compound & space group & method & bulk modulus [GPa] \\
\hline
NiW & P4/mmm & PET-OMat-S (machine-learned potential) & 242 \\
LiNbF$_{3}$ & P6$_{3}$/mmc & PBEsol & 52 \\